formula; method; remark; result
elementary step cyclo[CH2CH2CH2CH2CH]* ⟶ cyclo[CH2CH2CH2CHCH]* + H* on the Si-terminated (111) facet of TiSi2 in the C54 structure; rev-vdW-DF2; this method missed its lab check; activation barrier from the adsorbed reactant 1.22 eV
SiCl2N(C(CH3)(NCH3))(CH3)* + Cl* formation from SiCl3N(C(CH3)(NCH3))(CH3)* on (100)-oriented, Co/Si-terminated CoSi; rev-vdW-DF2; "this method missed its lab check; a lower, chelated state may have been missed; DFT didn't follow the whole path"; activation barrier from the adsorbed reactant 0.20 eV
Mo(CO)3* dissociation into Mo(CO)2* and CO* on Mo(110); optB88-vdW//rev-vdW-DF2; the same calculation in rev-vdW-DF2 missed its lab check; activation barrier from the adsorbed reactant 0.38 eV
the reaction Al(CH3)3* → Al(CH3)2* + CH3* on Rh(111); rev-vdW-DF2; this method missed its lab check; "activation barrier from the adsorbed reactant 0.00 eV; energy of the transition state relative to the gas-phase reactant -2.22 eV"